Simulation summary

With PBE0-D3(BJ) on r2SCAN+rVV10 geometries, we obtain for the reaction Si-CH3 + NH3 → Si-NH2 + CH4 of one molecule with one Si-CH3 bond in amorphous hydrogenated silicon carbide (a-SiC:H) containing 42 at.% hydrogen (Si₄₀C₄₄H₆₀ model) (mean from a sample of 3 typical bonds) (remark: the same calculation in r2SCAN+rVV10 missed its lab check on reaction energies; the glass is a bond-switching model) a ΔE_rxn (vs. free molecule + empty glass, by-product removed to the gas phase, negative = favourable) of -0.67 eV.
With optB86b-vdW, we obtain for an antiparallel PtSe₂ homobilayer switching from AbC AcB to AbC BaC stacking by interlayer sliding (compressive normal stress of 1 GPa across the layers, letters run bottom to top, capital letters denote anions) (remark: not checked against measurements) an a (constrained to the monolayer lattice constant a_ML) of 3.710 Å, a change in the electrostatic potential jump, upper minus lower vacuum of -195.2 mV, a switchable 2D polarisation (half the magnitude of the change in vertical dipole per unit area) of 0.864 pC/m, a 2D stiffness coefficient C11 of a single layer of 72.1 N/m and a 2D stiffness coefficient C12 of a single layer of 20.2 N/m.
Calculations on gaseous Hf(NH2) (name: amidohafnium) with ωB97X-D3(BJ) yield a harmonic frequency 1 of 6 (lowest to highest) of 388 cm^-1, a harmonic frequency 2 of 6 (lowest to highest) of 437 cm^-1, a harmonic frequency 3 of 6 (lowest to highest) of 637 cm^-1, a harmonic frequency 4 of 6 (lowest to highest) of 1521 cm^-1, a harmonic frequency 5 of 6 (lowest to highest) of 3542 cm^-1 and a harmonic frequency 6 of 6 (lowest to highest) of 3638 cm^-1.
Calculations on gaseous RuBr2(CO)2 (name: dibromodicarbonylruthenium) with r2SCAN-D4//ωB97X-D3(BJ) (remark: not checked against measurements; a ground state's spin is unsure) yield an adiabatic ionization energy (AIE) of 8.95 eV.
With ωB97M-V//ωB97X-D3(BJ), we obtain for the gas-phase dissociation Zn(tBu)2⁻ → Zn(tBu)⁻ + tBu (remark: not checked against measurements; the ion is at best metastable) a dissociation energy at 0 K of 1.27 eV.
With rev-vdW-DF2, we obtain for an adlayer of AlCl on Cu(111) (0.9 nm² cell) (remark: not checked against measurements) a mean adsorption energy per adsorbate at 1.1 per nm² (negative values mean binding) of -2.14 eV, a mean adsorption energy per adsorbate at 6.7 per nm² (negative values mean binding) of -2.30 eV and a mean adsorption energy per adsorbate at 10.0 per nm² (negative values mean binding) of -2.15 eV.
With rev-vdW-DF2//r2SCAN+rVV10, we obtain for the reaction O-H* + MoCl5 → O-MoCl4* + HCl at a full inhibitor layer of ethanol (bound by EtOH + OH* → C2H5O* + H2O; 5.9 per nm²) on a-HfO₂ with a surface OH coverage of 6.7 per nm² (surface cell area 1.19 nm²) (remark: not checked against measurements; one patch of a glass that a learned potential made) a reaction energy from the separated reactants to the separated products of -0.19 eV.
Calculations on D8m W₅Si₃ with r2SCAN + Boltzmann transport (remark: this method missed its lab check; the mean free path is too short for Boltzmann transport to be reliable) yield a ρ_a(373 K), phonon-limited of 57.6 μΩ cm, a phonon-limited electrical resistivity along c at 373 K of 69.9 μΩ cm and a phonon-limited electrical resistivity at 373 K, averaged over directions of 61.2 μΩ cm.
With r2SCAN+rVV10//rev-vdW-DF2, we obtain for the forward step Ni(CH₃N(CH₃)CH₂C(CH₃)O)* → Ni* + CH₃N(CH₃)CH₂C(CH₃)O* on the mixed Ni/Si-terminated NiSi(111) surface (remark: this method puts whole depositions too far uphill) a ΔE_rxn (species adsorbed separately) of -0.46 eV.
Calculations on the reaction O-H* + AlMe2(OiPr) → O-AlMe(OiPr)* + CH4 (AlMe2(OiPr) = isopropoxodimethylaluminium) on TiN(111) + 1 ML O (next-layer N sites) + 1/3 ML H (on O) (surface cell area 0.93 nm²) with r2SCAN+rVV10 yield a Bader atomic charge of the H atom taking part in the reaction, at the transition state of 0.47 e, a Bader atomic charge of the Al atom taking part in the reaction, at the transition state of 2.49 e and a Bader atomic charge of the C atom taking part in the reaction, at the transition state of -0.64 e.
With r2SCAN+rVV10, we obtain for titanium-doped wurtzite Zn₀.₆₇Mg₀.₃₃O (2.08% of the cation sites) with 2.08% compensating cation vacancies (fully relaxed, single Zn₃₀Mg₁₆TiO₄₈ SQS) a mean atomic charge of Zn from Bader analysis of 1.28 e, a mean atomic charge of Mg from Bader analysis of 1.74 e, a mean atomic charge of Ti from Bader analysis of 2.23 e and a mean atomic charge of O from Bader analysis of -1.42 e.
Calculations on interstitial H in amorphous In-Ga-Zn-O with an In:Ga:Zn atomic ratio of 4:2:3 (sample #5 (168 atoms), Fermi level at the CBM, relative to ½H₂) with HISS (remark: a learned potential made the glass; not checked against measurements) yield a formation energy of the most favorable site in the +1 charge state of -0.98 eV and a formation energy E_f at the most favorable site for charge -1, with the -1 state restricted to the hydride of 0.47 eV.
With ωB97M-V//ωB97X-D3(BJ), we obtain for gaseous TiCpF3 (name: (cyclopentadienyl)trifluorotitanium) a C 2p weight in the hole orbital created by vertical ionization of 80 %, a Ti 3d weight in the hole orbital created by vertical ionization of 10 %, a F 2p weight in the hole orbital created by vertical ionization of 7 % and a root-mean-square (RMS) radius of the orbital from which the electron is removed in vertical ionization of 1.8 Å.
With rev-vdW-DF2, we obtain for PF3 adsorbed on Ru/Si-terminated CsCl-type RuSi(110) (remark: this method missed its lab check) an adsorption energy, with more negative values meaning stronger binding of -1.55 eV and an E_f [HF(g)/PH₃(g)/H₂(g) reference] of -2.96 eV.
With r2SCAN+rVV10//rev-vdW-DF2, we obtain for the Langmuir–Hinshelwood step acac(a) + NH₃(a) → Hacac(a) + NH₂(a) over Rh(211) (Hacac: acetylacetone (enol), acac: acetylacetonate) (remark: the same calculation in rev-vdW-DF2 missed its lab check; a lower minimum lies just before the saddle; the slab's lower magnetic state isn't used) an E_act vs. separately adsorbed reactants of 0.99 eV.
With r2SCAN, we obtain for the (C_B–Hᵢ) defect complex in hexagonal BN (at the measured lattice, charge 0, C3v symmetry, local vibrational mode: the only one, mainly a stretch of C-H) a kinetic energy distribution (KED) fraction for the H atom in the defect of 0.93, a kinetic energy distribution (KED) fraction for the C atom in the defect of 0.07 and an inclination to the c axis of the motion of the hydrogen atom in the defect of 0 °.
With binary-encounter-Bethe (BEB) theory on Hartree-Fock orbitals with an ωB97M-V threshold, we obtain for gaseous Ni(CO)2(PMe3) (name: dicarbonyl(trimethylphosphine)nickel) (remark: not checked against measurements; its ionization threshold is unsure; Hartree-Fock's electronic state may differ from DFT's) a ⟨σ_ion v⟩ for Maxwellian electrons at kT_e = 2 eV of 4.9e-16 m³/s, a ⟨σ_ion v⟩ for Maxwellian electrons at kT_e = 3 eV of 3.2e-15 m³/s, a ⟨σ_ion v⟩ for Maxwellian electrons at kT_e = 5 eV of 2e-14 m³/s and a ⟨σ_ion v⟩ for Maxwellian electrons at kT_e = 10 eV of 1.1e-13 m³/s.
With LAK + Boltzmann transport with a constant mean free path, we obtain for D022 Al3Ti (space group I4/mmm) (r2SCAN structure) (remark: the same calculation in r2SCAN missed its lab check) a 295 K Hall concentration (unsigned, from the mean Hall coefficient) of 2.81 ×10²² cm⁻³ and a Hall mobility per nm of mean free path at 295 K of 1.56 cm²/Vs.
With HSE06, we obtain for the point defect Y_Zr in zircon-type ZrSiO₄ (ground-state structure at each charge state q) (remark: not checked against measurements) a (0/-1) defect level above the top of the valence band of 0.28 eV, a d(E_T − E_V)/dp, 0/-1 level of -5 meV/GPa and a d(E_C − E_T)/dp, 0/-1 level of 33 meV/GPa.
With HSE06, we obtain for the (F_O–N_O) defect complex in theta-Al₂O₃ (ground-state structure at each charge state q) (remark: a charge isn't stable at this strain; not checked against measurements) a defect level E(0/-2) − E_v, (001) biaxial strain of +2% of 6.362 eV.
With r2SCAN, we obtain for an H atom (neighbours In at 1.78 Å (which has 5 O), In at 2.31 Å (5 O); nearest O at 2.51 and 2.66 Å) at an O vacancy holding one H (charge +1; as H on metal; the missing O was bonded to 1 In, 1 Ga and 1 Zn; nearest metals In at 1.9 Å, Ga at 2.3 Å, Zn at 2.4 Å, In at 2.8 Å and In at 3.4 Å) in amorphous-phase InGaZnO₄ (remark: such values missed their lab check, which had only other elements; a learned potential made the glass) a ²H C_Q of 0.052 MHz and a η (EFG) of 0.32.
Calculations on an O atom (bonded to 1 In and 2 Ga at 1.85 to 2.09 Å) in amorphous In-Ga-Zn oxide (In:Ga:Zn = 2:3:1) (defect-free, quenched sample 2) with LAK on r2SCAN geometries (remark: such values missed their lab check; a learned potential made the glass) yield a C_Q (e²qQ/h) of ¹⁷O of 4.70 MHz.
Calculations on Ru at the Rh/TiN coincidence phase boundary with (111) planes facing each other and Ti-terminated TiN (most favorable segregation site, 1 solute per 1.00 nm², supercell with 16:13 surface cells, rotation angle 13.9°, in-plane strains in TiN of -0.4% and -0.4%) with r2SCAN (remark: an idealized interface, with no sites tried inside the TiN) yield a shortest Ru-Rh distance from the solute of 2.63 Å, a net Bader charge of the Ru solute of 0.22 e, an atomic magnetic moment of the Ru solute, Hirshfeld partitioning of 0.00 μB and an atomic volume of the Ru solute (Voronoi) of 13.5 Å³.
Calculations on La3Te4 (space group I-43d) (r2SCAN structure) with HSE06 + Boltzmann transport with a constant mean free path (remark: the same calculation in r2SCAN missed its lab check; without dispersion, so weakly bound layers or chains may lie too far apart) yield a 295 K Hall concentration (unsigned, from the mean Hall coefficient) of 0.440 ×10²² cm⁻³ and a Hall mobility per nm of mean free path at 295 K of 4.89 cm²/Vs.